Simulation summary

[r²SCAN] amorphous InGaZnO4, O atom (bonded to 1 In, 1 Ga and 2 Zn; 2.91 Å from the defect) at an O vacancy (charge 0; the missing O was bonded to 2 In, 1 Ga and 1 Zn; nearest metals In at 2.0 Å, In at 2.1 Å, Ga at 2.4 Å, Zn at 2.4 Å and In at 3.2 Å) (remark: not checked against measurements; a learned potential made the glass; with the core hole its sign may differ): ΔEB(O 1s, initial state) with respect to the pristine-film O average = -0.20 eV, O 1s binding energy shift without final-state effects, relative to the same atom in the absence of the defect = 0.12 eV